Computed values

HSE06 predicts that the (11-20) surface of CaGeO3 (space group R-3) (7.7 Å film) has an electron affinity of 2.65 eV.